First-principles data

r2SCAN gives ScZr<sub>5</sub>Be<sub>2</sub>B<sub>10</sub> (space group No. 12) a net magnetization of 0.00 Bohr magnetons per atom.

r2SCAN+rVV10 gives β-niobium oxynitride a net magnetization of 0.00 Bohr magnetons per atom.

r2SCAN gives ordered Ba<sub>0.5</sub>Ca<sub>0.5</sub>Tl<sub>3</sub> (space group No. 123) a net magnetization of 0.00 Bohr magnetons per atom.

r2SCAN gives ScZrN (space group No. 187) a net magnetization of 0.00 Bohr magnetons per atom.

r2SCAN+rVV10 predicts that Ga<sub>2</sub>GeSe (space group No. 122) has a net magnetization of 0.00 Bohr magnetons per atom.

r2SCAN+rVV10 predicts that Mg<sub>2</sub>GeSe<sub>3</sub> (space group No. 44) has a net magnetization of 0.00 Bohr magnetons per atom.

r2SCAN predicts that Sc<sub>2</sub>CuN (space group No. 129) has a net magnetization of 0.00 Bohr magnetons per atom.

r2SCAN+rVV10 gives Al2GaInSb4 (space group #111) a net magnetization of 0.00 Bohr magnetons per atom.

r2SCAN+rVV10 gives CdAs<sub>2</sub> (cadmium diarsenide) (space group No. 98) a net magnetization of 0.00 Bohr magnetons per atom.

HSE06 gives Li<sub>2</sub>Cu<sub>4</sub>TiWTe<sub>8</sub> (space group No. 119) a net magnetization of 0.00 Bohr magnetons per atom.

rev-vdW-DF2 gives NF<sub>3</sub> (nitrogen(III) fluoride) (space group No. 161) a net magnetization of 0.00 Bohr magnetons per atom.

HSE06+D3 gives CH<sub>3</sub>BO<sub>2</sub>N<sub>2</sub> (space group No. 4) a net magnetization of 0.00 Bohr magnetons per atom.

HSE06+D3 gives wurtzite magnesium telluride (space group No. 186) a net magnetization of 0.00 Bohr magnetons per atom.

rev-vdW-DF2 predicts that AgPdAuSiSe4 (space group Iba2) has a net magnetization of 0.00 Bohr magnetons per atom.

r2SCAN+rVV10 gives Cs3ZrTeBr5 (space group Cmmm) a net magnetization of 0.00 Bohr magnetons per atom.

r2SCAN predicts that AlOF (space group Cmcm) has a net magnetization of 0.00 Bohr magnetons per atom.

HSEsol gives Rb4LiSn8TeBr19 (space group P2) a net magnetization of 0.00 Bohr magnetons per atom.

r2SCAN+rVV10 gives NaGaSb2 (space group P-421m) a net magnetization of 0.00 Bohr magnetons per atom.

HSE06 predicts that AlC<sub>2</sub>N (space group No. 160) has a net magnetization of 0.00 Bohr magnetons per atom.

r2SCAN gives TiMo<sub>4</sub>N<sub>3</sub> (space group No. 63) a net magnetization of 0.00 Bohr magnetons per atom.

r2SCAN gives BaRu<sub>2</sub>Sb<sub>2</sub> (space group No. 139) a net magnetization of 0.00 Bohr magnetons per atom.

r2SCAN+rVV10 gives Tl<sub>3</sub>TaS<sub>2</sub> (space group No. 160) a net magnetization of 0.00 Bohr magnetons per atom.

r2SCAN+rVV10 predicts that ordered Hf<sub>0.5</sub>Zr<sub>0.5</sub>Cl<sub>4</sub> (space group No. 9) has a net magnetization of 0.00 Bohr magnetons per atom.

r2SCAN+U predicts that TiVO<sub>2</sub> (space group No. 57) has a net magnetization of 0.00 Bohr magnetons per atom.

r2SCAN predicts that ordered Sn<sub>0.5</sub>Ge<sub>0.5</sub>Te (space group No. 8) has a net magnetization of 0.00 Bohr magnetons per atom.

r2SCAN+U predicts that graftonite ferrous orthophosphate (space group No. 14) has a net magnetization of 0.00 Bohr magnetons per atom.

PBEsol predicts that Sr2Se7O16 (space group P1) has a net magnetization of 0.00 Bohr magnetons per atom.

r2SCAN gives Sc4AsSe3 (space group P63/mmc) a net magnetization of 0.00 Bohr magnetons per atom.

r2SCAN gives NiCu<sub>5</sub>Be<sub>2</sub> (space group No. 123) (remark: the magnetic order is undecided) a net magnetization of 0.03 Bohr magnetons per atom.

r2SCAN+rVV10 gives ordered BeTe<sub>0.8</sub>Se<sub>0.2</sub> (space group No. 82) a net magnetization of 0.00 Bohr magnetons per atom.

r2SCAN+rVV10 gives Sc<sub>2</sub>Ge<sub>2</sub>O<sub>7</sub> (scandium pyrogermanate) (space group No. 96) a net magnetization of 0.00 Bohr magnetons per atom.

r2SCAN predicts that stannite-type Cu<sub>2</sub>ZnSiTe<sub>4</sub> has a net magnetization of 0.00 Bohr magnetons per atom.